Computed values

r²SCAN with semicore states predicts that an O atom (bonded to 1 In, 1 Ga and 1 Zn at 1.83 to 2.10 Å) in a-InGaZnO4 (cooling rate 3 K/ps) (melt-quench model no. 7, without defects) (remark: such values missed their lab check; a learned potential made the glass) has a NQCC C_Q for ¹⁷O of 4.83 MHz.
HSE06 on r²SCAN geometries gives an O atom (neighbours In at 2.10 Å (which has 5 O), In at 2.11 Å (6 O), In at 2.13 Å (5 O); 2.68 Å from the defect) at interstitial H (charge -1; as H on metal; nearest metals In at 1.8 Å, In at 2.0 Å, In at 2.5 Å, In at 3.3 Å and In at 3.7 Å) in In2O3 with an amorphous structure (remark: such values missed their lab check; a learned potential made the glass; usually not the lowest form at this charge) a NQCC C_Q for ¹⁷O of 4.84 MHz and an EFG tensor asymmetry of 0.41.
LAK on r²SCAN geometries predicts that an O atom (bonded to 1 In, 2 Ga and 1 Zn; 3.54 Å from the defect) at an O vacancy (charge 0; the missing O was bonded to 2 In, 1 Ga and 1 Zn; nearest metals In at 1.8 Å, In at 1.9 Å, Ga at 2.2 Å, Zn at 2.5 Å and Ga at 3.6 Å) in amorphous In-Ga-Zn oxide (In:Ga:Zn = 1:3:2) (remark: such values missed their lab check; a learned potential made the glass) has a NQCC C_Q for ¹⁷O of 2.10 MHz.
HSE06 on r²SCAN geometries gives an O atom (bonded to 2 In and 2 Zn at 2.05 to 2.23 Å) in amorphous InGaZnO_x (In/Ga/Zn molar ratio 2/1/1) (melt-quench model no. 1, without defects) (remark: such values missed their lab check; a learned potential made the glass) a NQCC C_Q for ¹⁷O of -2.52 MHz.
r2SCAN gives an O atom (bonded to 4 Ga; 2.82 Å from the defect) at an O vacancy (charge +2; the missing O was bonded to 3 Ga; nearest metals Ga at 1.9 Å, Ga at 2.1 Å, Ga at 2.3 Å, Ga at 3.0 Å and Ga at 3.1 Å) in Ga2O3 with an amorphous structure (remark: such values missed their lab check; a learned potential made the glass; includes a lasting rearrangement of the glass) a NQCC C_Q for ¹⁷O of -3.61 MHz and an EFG tensor asymmetry of 0.51.
HSE06 on r²SCAN geometries gives an O atom (bonded to 2 In and 2 Zn; to 3 In and 1 Zn without the defect; 2.55 Å from the defect) at interstitial H (charge -1; as H on metal; nearest metals In at 1.8 Å, In at 2.1 Å, Zn at 2.6 Å, Ga at 3.1 Å and In at 3.2 Å) in amorphous InGaZnO_x (In/Ga/Zn molar ratio 3/1/2) (remark: such values missed their lab check; a learned potential made the glass; usually not the lowest form at this charge) a NQCC C_Q for ¹⁷O of -3.39 MHz.
HSE06 on r²SCAN geometries predicts that an O atom (bonded to 3 In; 1.81 Å from the defect) at interstitial H (charge -1; as a hydroxyl; nearest metals In at 2.5 Å, In at 2.5 Å, In at 2.8 Å, In at 3.0 Å and In at 3.1 Å) in a-InGaO (In:Ga = 3:1) (remark: such values missed their lab check; a learned potential made the glass; it may ionize in a larger cell; metals trap two of the electrons, and in HSE06 such forms are almost never as stable as charge +1; includes a lasting rearrangement of the glass) has a NQCC C_Q for ¹⁷O of 4.90 MHz.
HSE06 on r²SCAN geometries predicts that an O atom (bonded to 2 In, 1 Ga and 1 Zn; 3.47 Å from the defect) at interstitial H (charge +1; as a hydroxyl; nearest metals In at 2.7 Å, In at 2.8 Å, In at 2.9 Å, In at 2.9 Å and In at 3.0 Å) in amorphous InGaZnO_x (In/Ga/Zn molar ratio 2/3/1) (remark: such values missed their lab check; a learned potential made the glass) has a NQCC C_Q for ¹⁷O of -1.49 MHz.